Simulation summary

Mg2OsRuO8 (space group P2) was studied in SOGGA, where its density of states within about 0.4 eV of the Fermi level equals 0.504 states/eV per atom, its spin polarisation near the Fermi level equals 0.70 % and its largest spin moment on one atom equals 1.272 μB.
Within BLYP, a (001)-oriented surface of YGaF6 (space group Fm-3m) (t_film = 8.1 Å) is found to have an electron affinity of 3.20 eV.
An indium-on-aluminum substitution (next to 6 Al, 2 Cu, 4 Ni and 2 Pt) in PtNi2Cu3Al6 (space group I4mm) (4.17% In doping) was studied in DFT (PBEsol), where its lattice constant a equals 4.187 Å, its lattice constant c equals 17.65 Å, its mean distance from the doped site to its 14 nearest neighbours equals 2.799 Å and its change in volume per atom equals 1.243 %.
A (10-11)-cut slab of Ti4Mo3 (~11 Å slab cut parallel to the {433} planes of the cubic parent structure) was studied in r2SCAN meta-GGA, where its work function equals 3.21 eV.
A neutral Cu vacancy (site 1 of 3) in InCu3Ga4O8 (space group Pmm2) (32-atom cell) was studied in r2SCAN meta-GGA, where its mean outward shift of the defect site's first shell of neighbours equals 0.080 Å and its largest shift of a host atom equals 0.083 Å.
Within r2SCAN meta-GGA, Rh8Al7Sb (space group Cmmm) (mid pair) is found to have a shortest distance between the two Sb atoms of 4.142 Å.
A (010)-oriented surface of In2PSb (space group P2_1/m) (t_film = 5.5 Å) was studied in DFT (PBEsol), where its surface energy equals 0.46 J/m².
Within HSE06 hybrid DFT, the (11-20) surface of InGaAs2 (space group R-3m) (3.9 Å film) (remark: doubtful) is found to have a density of states within about 0.2 eV of the Fermi level of 0.149 states/eV per atom.
Within DFT (PBEsol), a (101)-oriented surface of Hf3Si2 (space group P4/mbm) (t_film = 6.4 Å) is found to have a work function of 3.76 eV.
Within WC, a titanium-on-vanadium substitution (13-fold site) in a sheet of V3S2 (6.67% Ti doping) (remark: doubtful) is found to have a work function of 4.35 eV.
Within HSE06 hybrid DFT, a (010)-oriented surface of Mg3ZnO4 (space group Cm) (t_film = 8.2 Å) is found to have a mean distance to the nearest neighbour of 1.921 Å, a distance between the film's outermost nuclei of 6.533 Å and a shortest distance between two atoms of 1.869 Å.
Within BEEF-vdW, a sheet of Re2SeTe3 (space group P-1) (2 layers) is found to have a hole mass (harmonic mean over directions) of 1.847 m_e.
A (100)-oriented surface of SmCoSb2 (space group P4/nmm) (t_film = 8.6 Å) was studied in PET-OMat-S (machine-learned potential), where its surface energy equals 0.79 J/m².
Within HSE06 hybrid DFT, a (100)-oriented surface of Cs2OsO2Cl4 (space group I4/mmm) (t_film = 14.4 Å) is found to have a computed smallest direct gap of 3.192 eV.
Within rVV10, a lead-on-zirconium substitution in CdI2-type ZrTe2 (25% Pb doping) is found to have a density of states within about 0.4 eV of the Fermi level of 0.557 states/eV per atom.
Nb8NiPt3 (space group C2/m) was studied in HSE06 hybrid DFT, where its volume equals 16.4 Å³ per atom.
Within HISS+SOC, a (11-20)-oriented surface of TaNb2VC2 (space group P3m1) (t_film = 4.6 Å) (remark: doubtful: it includes the strain energy of another functional's geometry) is found to have a surface energy of 3.55 J/m².
Within rMS-RPBEl, a bismuth-on-niobium substitution (site 1 of 2) in HfTaNb4N6 (space group P-6m2) (25% Bi doping) is found to have a density of states within about 0.4 eV of the Fermi level of 0.262 states/eV per atom.
Within r2SCAN meta-GGA, CaMgIn (space group I4/mmm) is found to have a density of states within about 0.4 eV of the Fermi level of 0.572 states/eV per atom.
A (110)-oriented surface of YAu4 (space group C2/m) (t_film = 10.6 Å) was studied in r²SCAN+SOC, where its density of states within about 0.2 eV of the Fermi level equals 0.367 states/eV per atom.
The (110) surface of NiCuAl2 (space group P4/mmm) (8.2 Å film) was studied in r2SCAN meta-GGA, where its surface energy equals 1.47 J/m².
Within DFT (PBEsol), Sc4IrCu2Al (space group R-3m) is found to have a density of states within about 0.4 eV of the Fermi level of 0.621 states/eV per atom.
The (010) surface of lithium azide (LiN3) (space group C2/m) (8.2 Å film) was studied in HSE06 hybrid DFT, where its mean distance to the nearest neighbour equals 1.408 Å, its distance between the film's outermost nuclei equals 6.717 Å and its shortest distance between two atoms equals 1.162 Å.
Within r2SCAN meta-GGA, a neutral Sb vacancy (site 6 of 6) in Ga5Al3As2Sb6 (space group Pm) (32-atom cell) is found to have a mean outward shift of the defect site's first shell of neighbours of -0.003 Å and a largest shift of a host atom of 0.563 Å.